Calculated properties

Q: What does HSE06 give for HgB4O7 (Pmn21)?
A: The net spin moment is 0.00 Bohr magnetons per atom.

Q: What does r2SCAN give for CdBa2As2 (Ibam, #72)?
A: The net spin moment is 0.00 Bohr magnetons per atom.

Q: What does r²SCAN+rVV10 give for Ba3CuAu2 (Pnma)?
A: The net spin moment is 0.00 Bohr magnetons per atom.

Q: What does HSEsol give for Al8GaIn3Sb12 (P1, #1)?
A: The net spin moment is 0.00 Bohr magnetons per atom.